Simulation summary

We ran r2SCAN on S$_{\mathrm{O}}$-Ga$_{\mathrm{Si}}$ in α-quartz silica (C1-symmetric defect with net charge +2) and found that its bond length S-O (at the defect) is 1.598 Å and its net spin moment is 1 μB.